Calculated properties

The (10-10) surface of InHf3N2 (space group P63/mmc) was studied in DFT (r2SCAN), where its specific surface energy equals 1.7 J/m².

Within DFT (r2SCAN), the (0 1 0) surface of Al₅P₃Se₃ (space group Cm, No. 8) is found to have a specific surface energy of 0.8 J/m².

The (1 0 0) surface of LiBa₃Ti₅Ta₃O₂₁ (space group Cmc2₁, No. 36) was studied in DFT (r2SCAN), where its specific surface energy equals 1.2 J/m².

Within DFT (r2SCAN), the (061) surface of Sr2LaCu4O8 (space group Cmmm) is found to have a specific surface energy of 0.9 J/m².

Within r2SCAN+rVV10, the (0 0 1) surface of AgIn₂PSe₂ (space group I-4m2, No. 119) (remark: may be polar) is found to have a specific surface energy of 1.1 J/m².

The (4 1 1) surface of Sc₄NiBi₂ (space group I4/mcm, No. 140) (NM calculation) was studied in DFT (r2SCAN), where its specific surface energy equals 1.0 J/m².

Within DFT (r2SCAN), the (101) surface of Ag2CdGeSe4 (space group I-4) is found to have a specific surface energy of 0.3 J/m².

Within r2SCAN+rVV10, the (210) surface of CuIn5S8 (space group F-43m) is found to have a specific surface energy of 0.6 J/m².